Simulation summary

Formula & System & Functional & Remark & Calculated VBM–CBM gap (counting any defect levels) [eV] \\
\hline
La-doped layered hexagonal Ga0.75Sc0.25N (16.7% of cation sites, layers held flat) & stress-free, one quasi-random Ga28Sc12La8N48 cell & HSE06 on r2SCAN+rVV10 geometries & this method missed its lab check & 2.21 \\